First-principles data

We ran r2SCAN meta-GGA on an In atom (bonded to 6 O; 2.21 Å from the defect) at an O vacancy holding one H (charge +1; as H on metal; the missing O was bonded to 1 In and 2 Zn; nearest metals Zn at 1.8 Å, In at 2.2 Å, Zn at 2.3 Å, In at 2.8 Å and Ga at 3.1 Å) in InGaZnO₄ quenched into the amorphous state at 270 K ps⁻¹ (remark: such values missed their lab check, which had only other elements; a learned potential made the glass; includes a lasting rearrangement of the glass; the sign means little, as η is near 1) and found that its quadrupole coupling C_Q of ¹¹⁵In is -211 MHz and its field-gradient asymmetry η is 0.90.